Calculated properties

## reaction O2* → 2 O* on Ir(111) precovered with 1.9 (MeCp) per nm², surface cell area 1.61 nm²
r2SCAN+rVV10//rev-vdW-DF2 results
remark: the same calculation in rev-vdW-DF2 missed its lab check on clean surfaces' barriers
activation energy (Ea) relative to the adsorbed reactant state: 0.17 eV
reverse activation barrier from the separately adsorbed products: 2.69 eV

## the reaction Al(CH3)3F* → Al(CH3)2F* + CH3* on Al-terminated RuAl(100)
RPBE//rev-vdW-DF2 results
remark: the saddle has no imaginary mode on a rigid slab
activation energy (Ea) relative to the adsorbed reactant state: 0.05 eV

## reaction Ru(Me-amd)2(CO)2* → Ru(Me-amd)(CO)2* + Me-amd* on Ru(0001), Me-amd: N,N'-dimethylacetamidinate
optB88-vdW//rev-vdW-DF2 results
remark: the same calculation in rev-vdW-DF2 missed its lab check; DFT didn't follow the whole path
activation energy (Ea) relative to the adsorbed reactant state: 0.16 eV
ETS relative to the gas-phase reactant: -3.34 eV

## decomposition of adsorbed cyclo[CH2CH2CH2CHCH] to adsorbed cyclo[CH2CH2CHCHCH] and adsorbed H on Si-terminated IrSi(011) (cell axes b < a < c)
RPBE//rev-vdW-DF2 results
activation energy (Ea) relative to the adsorbed reactant state: 0.81 eV
ETS relative to the gas-phase reactant: 0.55 eV

## the reaction AlH(N(CH3)3)* → AlH* + N(CH3)3* on W(110)
r2SCAN+rVV10//rev-vdW-DF2 results
remark: the same calculation in rev-vdW-DF2 missed its lab check
activation energy (Ea) relative to the adsorbed reactant state: 1.30 eV

## loss of one H atom from adsorbed CH3CH2CHC to the Ni/Si-terminated NiSi(111) surface, leaving CH3CHCHC* and H*
rev-vdW-DF2 results
remark: this method missed its lab check
activation energy (Ea) relative to the adsorbed reactant state: 1.21 eV

## the reaction SiCl2SiCl3* → SiCl3* + SiCl2* on Co/Si-terminated CoSi2(110)
r2SCAN+rVV10//rev-vdW-DF2 results
remark: the same calculation in rev-vdW-DF2 missed its lab check
activation energy (Ea) relative to the adsorbed reactant state: 0.55 eV

## dissociation of adsorbed CNH to adsorbed NH and C on the Ru/Si termination of CsCl-type RuSi(110)
RPBE//rev-vdW-DF2 results
activation energy (Ea) relative to the adsorbed reactant state: 2.37 eV

## the reaction CF3CHO* → CF3CO* + H* on Rh(111)
r2SCAN+rVV10//rev-vdW-DF2 results
remark: the same calculation in rev-vdW-DF2 missed its lab check; the slab's lower magnetic state isn't used
activation energy (Ea) relative to the adsorbed reactant state: 0.25 eV
ETS relative to the gas-phase reactant: -1.38 eV

## the reaction HfNI* → HfN* + I* on Hf/N-terminated HfN(100)
r2SCAN+rVV10//rev-vdW-DF2 results
remark: the same calculation in rev-vdW-DF2 missed its lab check; the program warned about an electronic state; the saddle has no imaginary mode on a rigid slab; the saddle is mainly another motion than the bond's breaking
activation energy (Ea) relative to the adsorbed reactant state: 0.54 eV

## dissociation of adsorbed BHF2 into adsorbed BHF and F on Mo(111)
optB88-vdW//rev-vdW-DF2 results
remark: the same calculation in rev-vdW-DF2 missed its lab check
activation energy (Ea) relative to the adsorbed reactant state: 0.36 eV
ETS relative to the gas-phase reactant: -0.83 eV

## reaction SiF* → F* + Si* on Si-terminated hexagonal MoSi2(10-11)
r2SCAN+rVV10//rev-vdW-DF2 results
remark: the same calculation in rev-vdW-DF2 missed its lab check
activation energy (Ea) relative to the adsorbed reactant state: 1.22 eV

## the reaction cyclo[CH(SiCl)CHCHCHCH]* → (Cp)* + SiCl* on Si-terminated PtSi(011) (axes b < a < c)
optB88-vdW//rev-vdW-DF2 results
remark: the same calculation in rev-vdW-DF2 missed its lab check
activation energy (Ea) relative to the adsorbed reactant state: 0.73 eV

## C–H activation step C5H6(a) → C5H5(a) + H(a) on nickel (111)
r2SCAN+rVV10//rev-vdW-DF2 results
remark: the same calculation in rev-vdW-DF2 missed its lab check
activation energy (Ea) relative to the adsorbed reactant state: 0.21 eV
ETS relative to the gas-phase reactant: -1.65 eV

## CHC(ads) → CH(ads) + C(ads) on mixed-terminated (Al/Ir) IrAl(110)
rev-vdW-DF2 results
remark: this method missed its lab check
activation energy (Ea) relative to the adsorbed reactant state: 2.07 eV

## elementary step cyclo[CH(SiI)CHCHCHCH]_ads → Cp_ads + SiI_ads at the silicon-terminated NiSi2(111) surface
r2SCAN+rVV10//rev-vdW-DF2 results
remark: the same calculation in rev-vdW-DF2 missed its lab check
activation energy (Ea) relative to the adsorbed reactant state: 0.54 eV

## reaction Ta(NH2)Cp(CO)* → Ta(NH2)(Cp)* + CO* on N-terminated ε-TaN(10-11)
optB88-vdW//rev-vdW-DF2 results
remark: the same calculation in rev-vdW-DF2 missed its lab check
activation energy (Ea) relative to the adsorbed reactant state: 1.61 eV

## surface reaction CCCCC_ads → CCCC_ads + C_ads at the Si-terminated (110) surface of Mo3Si
optB88-vdW//rev-vdW-DF2 results
remark: the same calculation in rev-vdW-DF2 missed its lab check; the barrier may be far too high, as the path may not begin at the reactant's lowest pose
activation energy (Ea) relative to the adsorbed reactant state: 1.45 eV

## *WO(OH) → *WO2 + *H on t-WSi2(112) (tetragonal phase, Si-terminated)
optB88-vdW//rev-vdW-DF2 results
remark: the same calculation in rev-vdW-DF2 missed its lab check
activation energy (Ea) relative to the adsorbed reactant state: 0.86 eV

## surface reaction SiFI2* → SiI2* + F* on the Ni-terminated δ-Ni2Si(100) surface (axes b < a < c)
rev-vdW-DF2 results
remark: this method missed its lab check
activation energy (Ea) relative to the adsorbed reactant state: 1.55 eV

## cleavage of a bond to H in SiH3N(C(CH3)(NCH3))(CH3)* forming SiH2N(C(CH3)(NCH3))(CH3)* and H* on copper (111)
optB88-vdW//rev-vdW-DF2 results
remark: the same calculation in rev-vdW-DF2 missed its lab check; it probably has a faster way to split
activation energy (Ea) relative to the adsorbed reactant state: 0.05 eV
ETS relative to the gas-phase reactant: -0.78 eV

## SiBrCl3(ads) → SiCl3(ads) + Br(ads) on Si-terminated C54-phase TiSi2(111)
r2SCAN+rVV10//rev-vdW-DF2 results
remark: the same calculation in rev-vdW-DF2 missed its lab check
activation energy (Ea) relative to the adsorbed reactant state: 0.57 eV
ETS relative to the gas-phase reactant: 0.15 eV

## formation of MoO(NH2)Cl4* and H* from MoO(NH3)Cl4* on the Mo/N-terminated β-Mo2N(001) slab
RPBE//rev-vdW-DF2 results
remark: a much lower path may exist
activation energy (Ea) relative to the adsorbed reactant state: 2.74 eV

## reaction Cu(acac)* → Cu(CH3C(O)CHC(CH2)O)* + H* on Al-terminated θ-CuAl2(001), acac: acetylacetonate
r2SCAN+rVV10//rev-vdW-DF2 results
remark: the same calculation in rev-vdW-DF2 missed its lab check; the surface itself rearranges
activation energy (Ea) relative to the adsorbed reactant state: 1.63 eV

## reaction Ni(EtCp)* → Ni(cyclo[C(CHCH3)CHCHCHCH])* + H* on Al/Ni-terminated NiAl(110)
RPBE//rev-vdW-DF2 results
activation energy (Ea) relative to the adsorbed reactant state: 1.18 eV

## CHNH2* dissociation into NH2* + CH* on the silicon-terminated (210) surface of TiSi (b < c < a setting)
optB88-vdW//rev-vdW-DF2 results
remark: the same calculation in rev-vdW-DF2 missed its lab check
activation energy (Ea) relative to the adsorbed reactant state: 1.03 eV

## reaction Ti(CH3)(Cp)* → Ti(CH3)* + (Cp)* on Al-terminated Al3Ti(110)
r2SCAN+rVV10//rev-vdW-DF2 results
remark: the same calculation in rev-vdW-DF2 missed its lab check; the saddle has no imaginary mode on a rigid slab; a much lower path may exist; DFT didn't follow the whole path
activation energy (Ea) relative to the adsorbed reactant state: 1.98 eV